DFT results

crystal & space group & functional & remark & result \\
\hline
HfVAg & P4/nmm & PET-OMAD-S (machine-learned potential) & - & VRH shear modulus G 33.68 GPa; modulus of elasticity (Hill average) 93.19 GPa; second-order elastic constant C$_{11}$ 180.4 GPa; second-order elastic constant C$_{12}$ 102.8 GPa; second-order elastic constant C$_{13}$ 119.1 GPa; second-order elastic constant C$_{33}$ 155.4 GPa \\
Pb2MnWO6 & P21/c & CHGNet 0.3.0 (machine-learned potential) & not the ground state & VRH shear modulus G 29.33 GPa; modulus of elasticity (Hill average) 80.48 GPa; maximum zone-centre phonon frequency ω$_{max}$ of the modelled cell 712.5 cm⁻¹; Hill-averaged Poisson ratio 0.372; longitudinal wave speed c$_L$ in a polycrystal 4.000 km s⁻¹; S-wave velocity of the polycrystalline material 1.806 km s⁻¹ \\